First-principles data

At the r2SCAN+U level, KCuCo3O8 (C2/m) shows a μ0M of 0.066 T.
According to r²SCAN, copper palladium rhodium oxide (CuPdRh2O6) (Cmmm, orthorhombic) has a μ0M of 0.27 T and a spin polarization of the density of states at the Fermi level of -42 %.
According to r²SCAN, strontium uranium hafnium phosphide (Sr2UHfP4) (P2/m, monoclinic) has a μ0M of 0.11 T and a spin polarization of the density of states at the Fermi level of 60 %.
According to r²SCAN, MgVRhIr intermetallic (P4mm, tetragonal) has a μ0M of 0.17 T and a spin polarization of the density of states at the Fermi level of 34 %.
According to r²SCAN, sodium calcium plutonium fluoride (NaCa2PuF8) (I4/mmm, tetragonal) has a μ0M of 0.35 T.
According to r²SCAN, potassium thorium fluoride (K3ThF8) (Pm-3m, cubic) has a μ0M of 0.054 T and a spin polarization of the density of states at the Fermi level of -100 %.
At the r²SCAN level, Fe14CoNi intermetallic (Cmmm, orthorhombic) shows a μ0M of 2.51 T and a spin polarization of the density of states at the Fermi level of -51 %.
At the r²SCAN level, yttrium gold carbide (Y6AuC3) (P21/m, monoclinic) shows a μ0M of 0.026 T and a spin polarization of the density of states at the Fermi level of 9 %.